formula & case & method & remark & electric quadrupole coupling constant C_Q of the O-17 nucleus [MHz] \\
\hline
amorphous InGaZnO4 & O atom (bonded to 1 In, 1 Ga and 2 Zn; 3.28 Å from the defect) at an O vacancy (charge 0; the missing O was bonded to 2 Ga and 2 Zn; nearest metals Ga at 1.4 Å, Zn at 1.6 Å, Zn at 2.3 Å, Ga at 2.4 Å and Zn at 3.5 Å) & HSE06 on r²SCAN geometries & such values missed their lab check; a learned potential made the glass & 2.48 \\